Simulation summary

At the RPBE level, a Ge-on-Si substitution (Ge_{Si}) in C54-titanium disilicide (remark: not checked against measurements) shows an algebraically smallest eigenvalue of Pij, the elastic dipole tensor (positive if the crystal expands) of 2.4 eV, an intermediate eigenvalue of the elastic dipole tensor (positive for lattice expansion) of 2.5 eV and a highest principal component of the elastic dipole tensor, P_max (positive for expansion of the host) of 2.8 eV.
According to r2SCAN+rVV10, the reaction MeOH → OMe* + H* (dissociative adsorption) on Ru(0001), with a quarter layer of O in hcp hollows (2×2) (1.01 nm² cell) has a ZPE correction to the activation barrier, relative to the adsorbed state of -0.13 eV, a difference in zero-point energy between the transition state and the separated reactants of -0.05 eV, a change in zero-point energy on adsorption, before reaction of 0.07 eV and a zero-point energy correction to the reaction energy from the separated reactants to the product of -0.02 eV.
At the rev-vdW-DF2//r2SCAN+rVV10 level, the reaction O-[C6H15Si]* + MoCl5 → O-MoCl4* + [C6H15Si]Cl at a full inhibitor layer of butyl(dimethylamino)dimethylsilane (bound by SiMe2(nBu)(NMe2) + H* → SiC6H15* + C2H7N; 2.1 per nm²) on amorphous SiO2 with 4.1 OH per nm² (1.45 nm² cell) (remark: not checked against measurements; an unconfirmed saddle; one patch of a glass that a learned potential made; the slab has a lower form) shows a TS energy relative to separated reactants of 1.76 eV and an energy barrier with respect to the adsorbed state of 2.37 eV.
At the r²SCAN level, an O atom (bonded to 1 Ga and 3 Zn; 2.94 Å from the defect) at interstitial H (charge -1; as a hydroxyl; nearest metals Ga at 2.4 Å, Zn at 2.5 Å, Zn at 2.5 Å, Zn at 2.9 Å and Ga at 3.1 Å) in underdense amorphous InGaZnO4 of density 5.53 g/cm³ (remark: such values missed their lab check; a learned potential made the glass; it may ionize in a larger cell; metals trap two of the electrons, and in HSE06 such forms are almost never as stable as charge +1; includes a lasting rearrangement of the glass; the sign means little, as η is near 1) shows a ¹⁷O quadrupole coupling constant (C_Q) of 2.99 MHz and an electric-field-gradient (EFG) asymmetry η of 0.99.
According to r²SCAN, Al-doped polar orthorhombic Hf0.5Zr0.5O2 (Pca2₁) with Al on 6.25% of cation sites and charge-compensating vacancies on 1.56% of O sites ((111)-oriented film, ε = 0% (biaxial), one Hf15Zr15Al2O63 special quasirandom structure, monodomain, x1 along the long cell axis, x3 along P referenced to fluorite) (remark: not checked against measurements) has an out-of-plane d33,f of a substrate-clamped film of -3.42 pm/V.
According to r2SCAN+rVV10, the etch step (*Si)2(*SiF)SnF + HF(g) → (*Si)(*SiF)SnF2 + *SiH (HF breaking the Sn-Si back bond; Sn in place of the reacting Si atom) on dimerized Si(100)-(2×1) with one terminal Si-F bond per dimer atom (lateral cell size: 1.18 nm²) (remark: this method missed its lab check on barriers) has a reaction barrier measured from the adsorbed initial state of 1.62 eV, a barrier height relative to the separated reactants of 0.95 eV and an Ea,rev of 0.95 eV.
According to rev-vdW-DF2, CH3 on W(110) (periodic surface cell of 1.14 square nanometres) (remark: lies above a mixture of thinner and denser layers in rev-vdW-DF2) has an average adsorption energy per adsorbate at a coverage of 11.4 nm⁻² (negative if bound) of -1.84 eV.
At the r2SCAN+rVV10 level, a free-standing (101) film of 8 cation layers cut from polar orthorhombic (Pca21) HfO2 (polar axis c, with 5 H2O taken up on each face per 36 Å² cell) (remark: not checked against measurements; it may have no barrier to the lower form; only metastable) shows a Δd_7,8/d_bulk (cation layers counted from the positive-polarization face) of 2.6 %.
According to CCSD(T)//ωB97X-D3(BJ), the gas-phase dissociation GaMe(OH) → Ga(OH) + CH3 (remark: not checked against measurements) has a bond dissociation energy (BDE) at 0 K of 0.86 eV.
At the r2SCAN+rVV10 level, a substrate-free ZrO2 film 8 cation layers thick, cut parallel to the (112) plane of the tetragonal P42/nmc crystal (Miller indices referred to a 3.6 × 3.6 × 5.2 Å cell, 4 H2O adsorbed per 37 Å² surface cell on each side) (remark: not checked against measurements; it may have no barrier to the lower form; only metastable) shows a bond length averaged over cation layer 1 as counted from each of the two surfaces of 2.184 Å, a bond length averaged over cation layer 2 as counted from each of the two surfaces of 2.119 Å, a bond length averaged over cation layer 3 as counted from each of the two surfaces of 2.153 Å and a bond length averaged over cation layer 4 as counted from each of the two surfaces of 2.149 Å.
According to scalar-relativistic ωB97M-V, an isolated Cr⁰–I⁰ atom pair (ΔE = E_pair − ΣE_atom, lowest electronic state identified) (remark: not checked against measurements) has a pair interaction energy at an interatomic distance of 0.7 Å of 644.5 eV, a pair interaction energy at an interatomic distance of 0.8 Å of 405.3 eV, a pair interaction energy at an interatomic distance of 0.9 Å of 265.1 eV, a pair interaction energy at an interatomic distance of 1 Å of 174.8 eV, a pair interaction energy at an interatomic distance of 1.1 Å of 114.6 eV and a pair interaction energy at an interatomic distance of 1.2 Å of 75.71 eV.
At the r²SCAN level, an In atom (bonded to 6 O; 3.87 Å from the defect) at an O vacancy holding one H (charge +1; as H on metal; the missing O was bonded to 2 In and 1 Zn; nearest metals In at 2.1 Å, In at 2.1 Å, Zn at 2.2 Å, In at 3.2 Å and Zn at 3.2 Å) in amorphous In-Ga-Zn oxide (In:Ga:Zn = 5:1:3) (remark: such values missed their lab check, which had only other elements; a learned potential made the glass) shows a ¹¹⁵In NMR quadrupolar coupling parameter C_Q of 167 MHz and an electric-field-gradient (EFG) asymmetry η of 0.54.
According to HSE06 on r2SCAN geometries, an O atom (bonded to 2 In and 1 Ga at 1.84 to 2.14 Å) (the lower in coupling of 2 such) in amorphous ternary oxide containing indium and gallium in a mole ratio of 1 to 1 (pristine, quenched model 2) (remark: such values missed their lab check; a learned potential made the glass; the sign means little, as η is near 1) has a ¹⁷O quadrupole coupling constant (C_Q) of -4.74 MHz.
According to HSE06 ΔSCF on r2SCAN+rVV10 geometries, a surface N atom (bonded to H and Si, and to Hf of the adsorbate; accepting an H bond from N; 0.1 Å above the adsorbate-free surface's top heavy atom) beside the adsorbed product of the step N-H* + Hf(NEtMe)4 → N-Hf(NEtMe)3* + HNEtMe on (0001) surface of β-Si3N4 with NH2 and NH coverages of 6.0 and 6.0 nm⁻² (adsorbed at an areal density of 0.67/nm²) (remark: its lab check passed, but had no case like this; the product may have lower forms) has an EB(N 1s) (adsorbate-free surface E_vac = 0, calibrated to one experimental line) of 400.31 eV and a N 1s BE shift from the substrate signal of -0.12 eV.
At the r2SCAN + Boltzmann transport with a constant mean free path level, B2 ScIr (at the r2SCAN equilibrium geometry) (remark: this method missed its lab check; the bands' parts of the mean Hall coefficient nearly cancel, so unequal scattering could change even its sign) shows a 295 K ordinary Hall coeff. (low field, − for electrons, + for holes) of 1.67 ×10⁻¹⁰ m³/C.
According to r2SCAN+rVV10, a shorted capacitor of polar (Pca21) Hf0.5Zr0.5O2 (001) between Mo(110) electrodes (8 cation planes thick, ordered alloy, bcc Mo strained to fit the film, abrupt single-domain model, polarization counted from cubic fluorite, polarized from bottom to top, with one O vacancy in the outermost layer at the top interface, one per 79 Å², neutral cell, planes counted from the interface that the polarization points away from) (remark: not checked against measurements) has a DOS(EF) of cation plane 7 of 0.0088 per eV per cation and a DOS(EF) of cation plane 8 of 0.18 per eV per cation.
According to GGA-PBEsol, the band of the symmetric Mo-F stretch of F bonded to three Mo (one mode per cell) at the reacting site before the step F* + H* → HF (earlier: HF dissociates at a bond to H) on clean Mo(110) (slab model with a cell area of 1.1 nm²) (remark: not checked against measurements) has an absolute IR intensity A per cell (E-field perpendicular to the surface) of 2.6 km/mol.
At the r2SCAN+rVV10 level, the band of the antisymmetric Hf-N stretch of N bonded to two C and Hf (mixed with the rock of CH3 bonded to N; 2 modes per cell) at the reacting site after the step Ge-H* + Hf(NMe2)4 → Ge-Hf(NMe2)3* + HNMe2 on Ge(100)-(2×1) with the dangling bond of each dimer atom saturated by H (slab model with a cell area of 1.3 nm²) (remark: the product may have lower forms) shows an intensity-weighted mean harmonic frequency of 547 1/cm and a harmonic wavenumber ν̃ of the deuterated analogue (D instead of H) of 486 1/cm.
At the HISS level, interstitial H in a non-crystalline In-Ga-Zn mixed oxide (In:Ga:Zn = 2:1:3 by moles of metal) (sample average) (remark: a learned potential made the glass; not checked against measurements) shows a (+1/-1) transition level below the conduction band minimum (most stable site for each charge state, hydride only for charge -1) of -0.68 eV.
According to PBE0-D3(BJ)//ωB97X-D3(BJ), the gas-phase dissociative electron attachment e⁻ + Hacnac → CH3NHC(CH)CH3⁻ + CH3CO (parent molecule: 4-methylamino-3-penten-2-one) (remark: not checked against measurements) has a thermochemical threshold at 0 K of 4.02 eV.
According to B3LYP-D4/C-PCM, Si–N bond scission by aqueous HF/HCl in the SiN_x model cluster Si(NHSiH3)2(OH)-NHSiH3 (with 3 extra water molecules treated explicitly, 1 mol L⁻¹ preassembled etchant, via an associative pathway) (remark: this method missed its lab check; ωB97M-V's Si-N barriers are far below those from measured etch rates) has a Gibbs energy change at 25 °C on going from the structure at the foot of the ωB97M-V barrier to the one at its top of 43.1 kJ/mol.
According to r2SCAN+rVV10, the reaction NH3(g) → N(surface) + 3/2 H2(g) on Ir(111) surface carrying 7.9 adsorbed nitrogen atoms per nm², with no termination before adsorption (in-plane supercell area: 0.76 nm2) (remark: this method missed its lab check) has a ΔEr averaged over coverage from 0 to this value of 1.10 eV.
At the B2GP-PLYP-D3(BJ)//ωB97X-D3(BJ) level, the gas-phase dissociative electron attachment e⁻ + Ir(C5Me5)(C2H4)2 → Ir(C2H4)2⁻ + C5Me5 (remark: not checked against measurements) shows a thermochemical threshold at 0 K of 3.36 eV.